{"compound": "non-crystalline La2Si2O7", "system": "reaction Si-O + NH3 → Si-NH2 + H-O of one molecule with one Si-O bond, in the product, attacked Si[4O] on a representative 1.61 Å bond, leaving O[1Si, 2La] at 95° and 139° to the bond", "method": "r2SCAN+rVV10", "remark": "a learned potential made the glass; other bonds change too; the attacked bond doesn't fully break", "Si(attacked)–O(leaving) distance [Å]": 1.85, "Si(attacked)–N(molecule) distance [Å]": 1.80, "distance of the transferred hydrogen atom from the molecule's nitrogen atom [Å]": 3.36, "O(leaving)–H(transferred) distance [Å]": 0.99}